Calculated properties

orthorhombic VRh2Pt in Ama2 was studied in PET-OMat-S (machine-learned potential), where its bulk modulus B0 equals 241 GPa.
orthorhombic Co2Ni3Ru3 in Immm was studied in PBEsol, where its bulk modulus B0 equals 268 GPa.
Within PET-OMAD-S (machine-learned potential), KRbCa2AsSb in P4mm is found to have a bulk modulus B0 of 20 GPa.
Within PBEsol, trigonal Pt3Au2 in P-3m1 is found to have a bulk modulus B0 of 238 GPa.
tetragonal TaTi2Al4 in I4/mmm was studied in PET-MAD-S 1.6 (machine-learned potential), where its bulk modulus B0 equals 119 GPa.
SrNiRuGe2 in I-4m2 was studied in HSE06, where its bulk modulus B0 equals 84 GPa.
hexagonal Ti6BSb2 in P-62m was studied in PBEsol, where its bulk modulus B0 equals 136 GPa.
Within PBEsol, hexagonal WVC2 in P-6 is found to have a bulk modulus B0 of 311 GPa.
Within r2SCAN, monoclinic BaAu2Sn2 in P2_1/m is found to have a bulk modulus B0 of 66 GPa.
rhombohedral HgCd6SeTe6 in R3m was studied in PBEsol, where its bulk modulus B0 equals 42 GPa.
Within MACE-MPA-0+D3(BJ) (machine-learned potential), rhombohedral CdAlSbS in R3m is found to have a bulk modulus B0 of 53 GPa.
tetragonal magnesium boron nitride (Mg3BN3) in P4/mmm was studied in rVV10, where its bulk modulus B0 equals 117 GPa.
Ga2BNSb2 in Imm2 was studied in PET-MAD-S 1.6 (machine-learned potential) (remark: doubtful: the cell is unstable against strain in DFT), where its bulk modulus B0 equals 73 GPa.
cubic PtCuAl2 in Fm-3m was studied in PBEsol, where its bulk modulus B0 equals 170 GPa.
Within PBEsol, trigonal HfTi2Zn3 in P-3m1 is found to have a bulk modulus B0 of 127 GPa.
triclinic InGaSe2 in P-1 was studied in r2SCAN, where its bulk modulus B0 equals 18 GPa.
Within PET-MAD-S 1.6 (machine-learned potential), rhombohedral B5P3Sb2 in R3m is found to have a bulk modulus B0 of 141 GPa.
AgCuZnSiTe4 in I-4 was studied in PBEsol, where its bulk modulus B0 equals 55 GPa.
trigonal Zr2S2SeTe in P3m1 was studied in rVV10, where its bulk modulus B0 equals 34 GPa.
Within PBEsol, hexagonal MoPd3 in P6_3/mmc is found to have a bulk modulus B0 of 238 GPa.
tetragonal TiHf2CN2 in I4mm was studied in PBEsol, where its bulk modulus B0 equals 269 GPa.
Within PBEsol, orthorhombic Ta5MoN6 in Imm2 is found to have a bulk modulus B0 of 332 GPa.
Within EAM (force field), Co5Al3 in Im-3m is found to have a bulk modulus B0 of 158 GPa.
Within PET-OMat-S (machine-learned potential), orthorhombic MnCo2Sn3 in Cmmm is found to have a bulk modulus B0 of 96 GPa.